Simulation summary

DFT-r2SCAN run on intermetallic CaMg7 (P-6m2) finished: calcium 3d density of states at the Fermi energy per eV per calcium atom = 0.83
DFT-r2SCAN run on intermetallic V4Rh3Pt2 (C2/m) finished: vanadium 3d density of states at the Fermi energy per eV per vanadium atom = 1.07, rhodium 4d density of states at the Fermi energy per eV per rhodium atom = 0.45, platinum 5d density of states at the Fermi energy per eV per platinum atom = 0.28
DFT-r2SCAN run on cerium europium platinum germanide (CeEuPt2Ge4) (Amm2) finished: germanium 4p density of states at the Fermi energy per eV per germanium atom = 0.28
DFT-r2SCAN run on scandium nitride (Sc2N) (R-3m) finished: scandium 3d density of states at the Fermi energy per eV per scandium atom = 0.64, nitrogen 2p density of states at the Fermi energy per eV per nitrogen atom = 0.027
DFT-r2SCAN run on intermetallic Sr3Ru4Sn4 (I-43m) finished: strontium 4d density of states at the Fermi energy per eV per strontium atom = 0.33, ruthenium 4d density of states at the Fermi energy per eV per ruthenium atom = 1.09, tin 5s density of states at the Fermi energy per eV per tin atom = 0.041, tin 5p density of states at the Fermi energy per eV per tin atom = 0.35
DFT-r2SCAN run on intermetallic VRh4Zn2Sn (P4/mmm) finished: vanadium 3d density of states at the Fermi energy per eV per vanadium atom = 0.75, rhodium 4d density of states at the Fermi energy per eV per rhodium atom = 0.26, zinc 3d density of states at the Fermi energy per eV per zinc atom = 0.004, tin 5s density of states at the Fermi energy per eV per tin atom = 0.011, tin 5p density of states at the Fermi energy per eV per tin atom = 0.092
DFT-r2SCAN run on platinum zinc antimonide (Pt12ZnSb3) (P4/mmm) finished: platinum 5d density of states at the Fermi energy per eV per platinum atom = 0.44, zinc 3d density of states at the Fermi energy per eV per zinc atom = 0.002, antimony 5s density of states at the Fermi energy per eV per antimony atom = 0.042, antimony 5p density of states at the Fermi energy per eV per antimony atom = 0.30
r²SCAN+rVV10 run on strontium platinum antimonide (Sr2Pt2Sb) (Immm) finished: strontium 4d density of states at the Fermi energy per eV per strontium atom = 0.13, platinum 5d density of states at the Fermi energy per eV per platinum atom = 0.13, antimony 5s density of states at the Fermi energy per eV per antimony atom = 0.033, antimony 5p density of states at the Fermi energy per eV per antimony atom = 0.19